First-principles data

Q: What does PBEsol give for the point defect Vac_Pd^{×} in As2 Ba1 La1 Pd2 (space group P-3m1) (24-atom simulation cell, with respect to the elemental phases)?
A: The formation enthalpy is 1.2 eV.

Task: estimate the r2SCAN result for the point defect Vac_Ta^{×} (site 1 of 2) in C6 Ta3 Ti2 W1 (space group P-1) (24-atom simulation cell, with respect to the elemental phases).
Answer: formation enthalpy 5.0 eV

Q: What does HSE06 give for a neutral Ca-on-Ge antisite (3-fold site) in CaZnGe (space group P31m) (27-atom cell, from the pure elements) (remark: doubtful: it includes the strain energy of another functional's geometry)?
A: The formation enthalpy is 4.5 eV.

Q: What does r2SCAN give for a neutral O interstitial in Mo5RuAgAl (space group Pmm2) (32-atom cell, from the pure elements)?
A: The formation enthalpy is -1.1 eV.